Formula & Symmetry & Theory & Density of electronic states at εF [per eV per atom] \\
\hline
YPt2ZnGa & I-4m2 & DFT-r2SCAN & 0.44 \\
Sc₂Rh₄Ga₃ & C2/m, #12 & DFT-r2SCAN & 0.25 \\
NaWO3 & Pm-3m & r2SCAN+U & 0.17 \\
Sr2Au5Ga3 & P-4m2 & DFT-r2SCAN & 0.26 \\